Task: estimate the DFT-HSE06 result for orthorhombic Be₃HgTe₂S₂ in Cmm2.
Answer: ΔHf -0.5 eV/atom

Task: estimate the DFT-HSE06 result for Pb substituting for As (site 2 of 3) in Ca2Pt3CuAs4 in C222 (1 in 12).
Answer: energy of substitution 1.1 eV